Formula & System & Method & Remark & Result \\
\hline
amorphous HfO$_2$ slab bearing 6.7 OH per square nanometer of surface & band of the umbrella of CH3 bonded to Si (3 modes per cell) at the reacting site after the step O-H* + SiMe3(NMe2) → O-SiMe3* + HNMe2, 1.2 nm² cell & r2SCAN+rVV10 & such values missed their lab check in r2SCAN+rVV10; one small patch, and a learned potential made the glass; the product may have lower forms & lowest harmonic frequency in the band 1249 1/cm; highest harmonic normal-mode frequency within the band 1269 1/cm; harmonic frequency (E ⊥ surface) 1265 1/cm; ω$_{harm}$ (E ∥ surface) 1256 1/cm \\
bare (10$\bar{1}$0) surface of GaN & band of the symmetric N-C stretch of CH3 bonded to N (4 modes per cell) at the reacting site after the step Hf(NMe2)4 → Hf(NMe2)3* + NMe2*, 1.0 nm² cell & r2SCAN+rVV10 & the product may have lower forms & lowest harmonic frequency in the band 902 1/cm; highest harmonic normal-mode frequency within the band 946 1/cm; harmonic frequency (E ⊥ surface) 942 1/cm; ω$_{harm}$ (E ∥ surface) 921 1/cm \\
TiN(111), with a full layer of O in the places of the next N, and H on one O in three & band of the antisymmetric Ti-O stretch of O bonded to three Ti (16 modes per cell), 0.9 nm² cell & r2SCAN+rVV10 & such values missed their lab check in r2SCAN+rVV10; an idealized termination & lowest harmonic frequency in the band 391 1/cm; highest harmonic normal-mode frequency within the band 448 1/cm \\
amorphous InGaZnO$_4$ slab bearing 6.9 OH per square nanometer of surface & band of the torsion of OH bonded to Ga (mixed with the skeletal bend at Si bonded to four O; Ga-O stretch of O bonded to Ga and Si; 2 modes per cell) at the reacting site after the step O-H* + Si(OEt)4 → O-Si(OEt)3* + EtOH, 1.2 nm² cell & r2SCAN+rVV10 & such values missed their lab check in r2SCAN+rVV10; one small patch, and a learned potential made the glass; the product may have lower forms & lowest harmonic frequency in the band 552 1/cm; highest harmonic normal-mode frequency within the band 575 1/cm; harmonic frequency (E ⊥ surface) 568 1/cm; ω$_{harm}$ (E ∥ surface) 575 1/cm \\